First-principles data

Formula & Space group & System & Functional & Result \\
\hline
Ti4Mo & P-1 & - & DFT-HSE06 & density of states N(E) averaged over approximately E_F ± 0.4 eV 0.821 states/eV per atom \\
Co1 Pd3 Si4 & Pm, monoclinic & As substituting for Si (site 4 of 4), 1 in 16 & PET-OMat-S (machine-learned potential) & substitution energy 0.65 eV \\